Within r2SCAN, Rb₂BaHgF₈ (rubidium barium mercury fluoride) (space group P2/m, monoclinic) is found to have an effective density of valence states at 300 K of 1.6e+21 per cm³, a distance to the next valence band of its spin of 0.00 eV and a distance to the valence top of the other spin of 0.02 eV. UAg₃Br₂F₆ (space group C2/m, monoclinic) was studied in r2SCAN+U, where its effective density of valence states at 300 K equals 1.2e+20 per cm³, its distance to the next valence band of its spin equals 0.01 eV and its distance to the valence top of the other spin equals 0.00 eV. K4NaPu3O12 (space group Im-3m) was studied in r2SCAN, where its effective density of valence states at 300 K equals 1.8e+20 per cm³, its distance to the next valence band of its spin equals 0.07 eV and its distance to the valence top of the other spin equals 1.01 eV. YScCr₂O₈ (yttrium scandium chromium oxide) (space group F222, orthorhombic) was studied in r2SCAN+U, where its effective density of valence states at 300 K equals 2e+20 per cm³, its distance to the next valence band of its spin equals 0.02 eV and its distance to the valence top of the other spin equals 2.07 eV. Within r2SCAN+U, Bi₂ZnCrO₆ (bismuth zinc chromium oxide) (space group P1, triclinic) is found to have an effective density of valence states at 300 K of 1.4e+20 per cm³, a distance to the next valence band of its spin of 0.33 eV and a distance to the valence top of the other spin of 0.60 eV. RbBaMoF₆ (rubidium barium molybdenum fluoride) (space group P3̄1c, trigonal) was studied in r2SCAN+U, where its effective density of valence states at 300 K equals 1.5e+21 per cm³ and its distance to the next valence band of its spin equals 0.00 eV. Lu₂CoS₂O₁₄Te₂ (space group P1̄, triclinic) was studied in r2SCAN+U, where its effective density of valence states at 300 K equals 3.9e+20 per cm³, its distance to the next valence band of its spin equals 0.16 eV and its distance to the valence top of the other spin equals 0.13 eV. RbSrTiCl₆ (rubidium strontium titanium chloride) (space group Cc, monoclinic) was studied in r2SCAN+U+rVV10, where its effective density of valence states at 300 K equals 2.9e+20 per cm³, its distance to the next valence band of its spin equals 0.00 eV and its distance to the valence top of the other spin equals 1.78 eV. Y6TcO12 (space group R-3) was studied in r2SCAN, where its effective density of valence states at 300 K equals 8.9e+20 per cm³, its distance to the next valence band of its spin equals 1.03 eV and its distance to the valence top of the other spin equals 1.11 eV. Within r2SCAN+U, CaNi₂O₄ (calcium nickel oxide) (space group I4₁/amd, tetragonal) is found to have an effective density of valence states at 300 K of 2.5e+19 per cm³, a distance to the next valence band of its spin of 0.22 eV and a distance to the valence top of the other spin of 0.69 eV. Cs₃VBr₆ (cesium vanadium bromide) (space group R3̄c, rhombohedral) was studied in r2SCAN+U+rVV10, where its effective density of valence states at 300 K equals 8.5e+20 per cm³, its distance to the next valence band of its spin equals 0.00 eV and its distance to the valence top of the other spin equals 0.30 eV. Within r2SCAN, Eu₂CaB₁₀O₁₉ (space group C2, monoclinic) is found to have an effective density of valence states at 300 K of 6.4e+20 per cm³, a distance to the next valence band of its spin of 0.04 eV and a distance to the valence top of the other spin of 0.23 eV. Within r2SCAN+U, Ca₂CoNb₂O₈ (calcium cobalt niobium oxide) (space group C2/c, monoclinic) is found to have an effective density of valence states at 300 K of 2.2e+20 per cm³, a distance to the next valence band of its spin of 0.13 eV and a distance to the valence top of the other spin of 0.20 eV. Within r2SCAN+U+rVV10, C₁₄H₂₈CoN₂O₁₂ (space group P1̄, triclinic) is found to have an effective density of valence states at 300 K of 3.8e+20 per cm³, a distance to the next valence band of its spin of 0.48 eV and a distance to the valence top of the other spin of 0.12 eV. KBiVCl₆ (potassium bismuth vanadium chloride) (space group P3̄1c, trigonal) was studied in r2SCAN+U+rVV10, where its effective density of valence states at 300 K equals 3.7e+20 per cm³, its distance to the next valence band of its spin equals 0.00 eV and its distance to the valence top of the other spin equals 1.96 eV. Within r2SCAN+U, sarcopside-type Ni₃P₂O₈ is found to have an effective density of valence states at 300 K of 4e+20 per cm³, a distance to the next valence band of its spin of 0.00 eV and a distance to the valence top of the other spin of 0.25 eV.